Simulation summary

At the PBEsol ΔSCF on r2SCAN+rVV10 geometries level, a surface Zr atom (bonded to 6 O, and to F of the adsorbate; 1.5 Å below the adsorbate-free surface's top heavy atom; one of 2 alike) beside intact adsorbed WF6 on hydroxylated m-ZrO2(-111) at a bridging OH coverage of 4.5 nm⁻² (surface coverage 0.75 nm⁻²) (remark: its lab check passed, but had no case like this; a bond of the surface opens; less sure for a transition metal in a compound) shows a ΔBE(Zr 3d5/2) vs. the substrate peak of 0.20 eV.
According to PBEsol ΔSCF on r2SCAN+rVV10 geometries, a Zr atom (in Cl3Zr; bonded to 3 Cl, and to 2 O of the surface) of the adsorbed product of the step ZrCl4 → ZrCl3* + Cl* on clean m-HfO2(-111) (surface coverage 0.76 nm⁻²) (remark: not checked against measurements; the product may have lower forms; less sure for a transition metal in a compound) has a zirconium 3d5/2 core-electron binding energy shift (ΔCEBE) from Zr bonded to 4 Cl in gaseous ZrCl4 of -1.77 eV.